Formula  System  Functional  Remark  Adsorption energy with surface reaction, referenced to the gas-phase molecule (exothermic negative) [eV]
Hf(MeCp)2Me(OMe) adsorbed on Si(100)-(2×1), with one Cl on each dimer atom  coverage 0.42 per nm², reacted: split into HfC13H17OCl (with Cl from the surface, unbound) and CH3 (on Si), 1 Hf-C bond opened  rev-vdW-DF2//r2SCAN+rVV10  not checked against measurements; other products may be lower  -1.78